Calculated properties

PBEsol gives the band of the O-H stretch of weakly hydrogen-bonded OH bonded to Si (the higher in wavenumber of 2 such; 2 modes per cell) at the reacting site before the step Ge-O-H* + HfCl4 → Ge-O-HfCl3* + HCl (earlier: GeCl4 binds at O-H and loses Cl as HCl, then H2O replaces the grafted group's Cl with OH, releasing HCl (three times)) on α-cristobalite SiO2(101) with 4.9 single silanols per nm² (1.6 nm² cell) (remark: not checked against measurements; rough, from few k-points) an infrared intensity (per cell, summed over both in-plane directions) of 690 km/mol.
r²SCAN+rVV10 predicts that the band of the Hf-Cl stretch of Cl bonded to Hf (one mode per cell) at the reacting site after the step O-HfCl3* + H2O → O-HfCl2(OH)* + HCl (earlier: HfCl4 binds at O-H and loses Cl as HCl) on hydroxylated m-ZrO₂(-111) (4.5 μ-OH per nm²) (supercell cross-section 1.3 nm²) (remark: not checked against measurements; the product may have lower forms; less sure, as it couples to atoms that were held) has an infrared intensity (per cell, field normal to the surface) of 13 km/mol.
PBEsol gives the band of the skeletal bend at CH bonded to two C and Ir (mixed with the Ir-C stretch of CH bonded to two C and Ir; the 2nd highest in wavenumber of 4 such; one mode per cell) at the reacting site after the step RuCp2 → Ru(C5H5)* + C5H5* on uncovered (111) face of iridium (supercell cross-section 1.0 nm²) (remark: not checked against measurements; the product may have lower forms) an infrared intensity (per cell, field normal to the surface) of 0.0 km/mol.
r²SCAN+rVV10 gives the band of the rock of CH3 bonded to Si (mixed with the antisymmetric Si-C stretch of CH3 bonded to Si; the 2nd highest in wavenumber of 3 such; 2 modes per cell) at the reacting site after the step O-H* + SiMe3(NMe2) → O-SiMe3* + HNMe2 on hydroxylated α-Al₂O₃(1-102) surface with 4.1 terminal and 4.1 bridging OH groups per nm² (supercell cross-section 1.2 nm²) (remark: not checked against measurements; the product may have lower forms) an infrared intensity (per cell, field normal to the surface) of 4.3 km/mol.
PBEsol predicts that the band of the antisymmetric Mo-C stretch of C bonded to three Mo, O and W (the 2nd highest in wavenumber of 3 such; one mode per cell) at the reacting site after the step W(CO)6 → W(CO)5* + CO* on uncovered (110) face of molybdenum (supercell cross-section 1.1 nm²) (remark: not checked against measurements; the product may have lower forms) has an infrared intensity (per cell, field normal to the surface) of 0.3 km/mol.
r²SCAN+rVV10 gives the band of the rock of CH3 bonded to Si (the highest in wavenumber of 3 such; 3 modes per cell) at the reacting site after the step O-H* + SiMe3(NMe2) → O-SiMe3* + HNMe2 on amorphous InGaZnO₄ slab bearing 6.9 OH per square nanometer of surface (supercell cross-section 1.2 nm²) (remark: not checked against measurements; one small patch, and a learned potential made the glass; the product may have lower forms) an infrared intensity (per cell, field normal to the surface) of 60 km/mol.
r²SCAN+rVV10 gives the band of the antisymmetric deformation of GeH3 bonded to Ge (mixed with the antisymmetric deformation of GeH3 bonded to Si; 3 modes per cell) at the reacting site after the step Ge2H6(g) → GeH3* + GeH3* (at neighbouring atoms of two dimers in one row (bare Si and bare Ge)) on otherwise hydrogen-saturated 2×1 silicon (001) surface (supercell cross-section 2.4 nm²) (remark: not checked against measurements; the product may have lower forms) an infrared intensity (per cell, field normal to the surface) of 2.8 km/mol.
r²SCAN+rVV10 predicts that the band of the Si-O stretch of OH bonded to Si (the higher in wavenumber of 2 such; one mode per cell) on β-Si3N4(0001) with 6.0 OH and 6.0 NH per nm² (1.5 nm² cell) (remark: not checked against measurements) has an infrared intensity (per cell, field normal to the surface) of 320 km/mol.
r²SCAN+rVV10 predicts that the band of the symmetric W-C stretch of C bonded to Mo, O and three W (mixed with the skeletal bend at C bonded to Mo, O and three W; the lower in wavenumber of 2 such; one mode per cell) at the reacting site after the step Mo(CO)6 → Mo(CO)5* + CO* on uncovered (110) face of tungsten (supercell cross-section 1.1 nm²) (remark: not checked against measurements; the product may have lower forms) has an infrared intensity (per cell, field normal to the surface) of 8.9 km/mol.
rev-vdW-DF2 predicts that the band of the O-H stretch of weakly hydrogen-bonded OH bonded to two Hf (one mode per cell) at the reacting site before the step O-H* + O-HfCl3* → (O)2HfCl2* + HCl (earlier: HfCl4 binds at O-H and loses Cl as HCl; one surface proton had also moved) on hydroxylated monoclinic HfO2(001), with 7.6 bridging OH per nm² (1.1 nm² cell) (remark: not checked against measurements) has an infrared intensity (per cell, field normal to the surface) of 39 km/mol.
r²SCAN+rVV10 gives the band of the antisymmetric deformation of CH3 bonded to C (the higher in wavenumber of 2 such; 3 modes per cell) at the reacting site after the step ZnEt2 → ZnEt* + Et* on uncovered (111) face of rhodium (supercell cross-section 1.0 nm²) (remark: not checked against measurements; the product may have lower forms) an infrared intensity (per cell, field normal to the surface) of 0.5 km/mol.
PBEsol predicts that the band of the up-and-down vibration of H bonded to three Ru (2 modes per cell) at the reacting site after the step SiH2Cl* → SiH2* + Cl* (earlier: SiH2Cl2 dissociates at its bond to Cl) on uncovered (0001) face of ruthenium (supercell cross-section 1.0 nm²) (remark: not checked against measurements; two H had left the Si atom beforehand, which the equation doesn't show; the product may have lower forms) has an infrared intensity (per cell, field normal to the surface) of 0.2 km/mol.